clean Si(001)-2×1, strained by +1.5% in its plane, reaction PH3(g) → PH2* + H* (dissociative adsorption) at the two atoms of one dimer (bare Si and bare Si), 2.44 nm² cell by r²SCAN+rVV10 (remark: not checked against measurements) => adsorption energy before reaction (negative if bound) -1.30 eV, reaction energy (from the separated reactants to the product) -2.42 eV